Formula & Space group & System & Theory & Remark & Surface energy [J/m²] \\
\hline
Mn$_3$FeNi$_2$(110) slab & #123 & 4.0 Å thin film & DFT-HSE06 & doubtful: it includes the strain energy of another functional's geometry & 1.46 \\
MgGa$_2$Te$_4$(101) slab & #121 & 10.7 Å thin film & DFT-PBEsol & - & 0.35 \\
Fe2Co3Pd3 & P3m1 & (11-20) surface, 4.0 Å film & EAM (force field) & - & 1.91 \\
Ti$_5$IrGa$_2$(100) slab & #139 & 6.8 Å thin film & MACE-MPA-0 (machine-learned potential) & - & 1.66 \\
W2Fe3Si & P63/mmc & (10-10) surface, 12.2 Å film & DFT-r2SCAN & doubtful & 3.20 \\
tellurium(111) slab & #221 & 10.9 Å thin film & DFT-r2SCAN & doubtful: the cells may differ in a second way, such as a distortion that only some of them made, so their differences needn't come from the stated change & 0.20 \\
15R-ZnS & R3m & (11-20) surface, 5.7 Å film & PET-MAD-S 1.6 (machine-learned potential) & - & 0.57 \\
HgZnS2 & R3m & (11-20) surface, 5.9 Å film & mBEEF & doubtful: it includes the strain energy of another functional's geometry & 0.28 \\
HfZr$_3$Au$_2$(110) slab & #99 & 6.9 Å thin film & SevenNet-l3i5 (machine-learned potential) & - & 1.19 \\
CaYAuSn(110) slab & #216 & 5.2 Å thin film & DFT (LDA) & doubtful: it includes the strain energy of another functional's geometry & 0.79 \\
LaOsGe3 & I4mm & (100) surface, 8.8 Å film & PET-OMat-S (machine-learned potential) & - & 1.06 \\
V2S3 & R-3c & (11-20) surface, 11.2 Å film & MACE-MPA-0 (machine-learned potential) & - & 0.72 \\
SrRhBi(010) slab & #11 & 6.8 Å thin film & optB88-vdW & doubtful: it includes the strain energy of another functional's geometry & 1.00 \\
Fe$_2$PdAl$_2$B$_2$(100) slab & #65 & 4.3 Å thin film & PET-OMat-S (machine-learned potential) & - & 2.44 \\
Ag$_2$TeS$_3$(010) slab & #9 & 11.4 Å thin film & DFT-r2SCAN & - & 0.26 \\
MoRhCo$_2$(11$\bar{2}$0) slab & #156 & 4.0 Å thin film & SevenNet-l3i5 (machine-learned potential) & - & 2.32 \\
Ti$_5$In$_4$Al(101) slab & #123 & 11.6 Å thin film & PET-OMAD-S (machine-learned potential) & - & 1.69 \\
Zr$_3$Ta$_2$C$_5$(100) slab & #12 & 4.7 Å thin film & TM & doubtful: it includes the strain energy of another functional's geometry & 4.51 \\
Cd3Zn2S2Te3 & Imm2 & (100) surface, 4.3 Å film & HISS & doubtful: it includes the strain energy of another functional's geometry & 0.25 \\
Hf$_4$ZrC$_2$N$_3$(110) slab & #12 & 9.1 Å thin film & TM & doubtful: it includes the strain energy of another functional's geometry & 3.56 \\
MgPt$_2$Al(100) slab & #139 & 4.1 Å thin film & vdW-DF-cx & doubtful: it includes the strain energy of another functional's geometry & 1.70 \\
inverse perovskite Sr$_3$GeO(001) slab & #62 & 14.1 Å thin film & DFT-PBEsol & doubtful: the cell's symmetry or starting geometry may have kept it from a lower structure & 0.63 \\
Ag$_2$Cu$_3$(100) slab & #129 & 11.5 Å thin film & DFT-r2SCAN & - & 1.39 \\
Pb$_2$Sn$_2$SeTe$_3$(010) slab & #12 & 8.9 Å thin film & PET-OMat-S (machine-learned potential) & - & 0.18 \\